Computed values

Cl/NiSi(010) (coverage 0.9 atoms nm⁻², clean starting surface, Pnma cell with b shortest), in-plane supercell area: 1.13 nm2; r2SCAN+rVV10 (remark: from a provisional projection; the starting surface has a lower form); mean ICOHP of the intact back bonds to Ni, Si before the modification (surface Si bonded to 1 Cl of the added atoms) -2.53 eV; mean ICOHP of the intact back bonds to Ni, Si after the modification (surface Si bonded to 1 Cl of the added atoms) -2.34 eV